Computed values

Compound; Symmetry; Functional; Absorption of a small sphere in water (400 to 700 nm) [μm²/μm³]; Absorption of a small sphere in water (700 to 1350 nm) [μm²/μm³]
Pd6AuTe; Fm-3m, no. 225; r2SCAN; 15; 3.8